Computed values

Formula, Space group, Method, Enthalpy of formation [eV atom⁻¹], experiment
tantalum disilicide, I4/mmm, r²SCAN, -0.38, "TaSi2 (C40, P6222): formation enthalpy -27.7 kcal/mol, or -0.4 eV/atom (298 K)"
K1 Nb1 Nd2 O6, C2/m, r²SCAN, -3.26, -
Co2 Ge7 Sm3, Cmmm, r²SCAN, -0.60, -
RuRh, P-6m2, r²SCAN, 0.03, -